Calculated properties

Calculations on cubic Li₂Se(111) deposited on tetragonal PdSe(110) with r2SCAN+rVV10 yield a work of separation of 0.25 J/m^2 and an interface dipole barrier of -1.21 eV. With r2SCAN+U, we obtain for K₃CrO₄ (space group Fmm2) a one-dimensional r.m.s. amplitude of vibration of potassium atoms at 298 K of 0.142 Å, a one-dimensional r.m.s. amplitude of vibration of chromium atoms at 298 K of 0.099 Å and a one-dimensional r.m.s. amplitude of vibration of oxygen atoms at 298 K of 0.129 Å.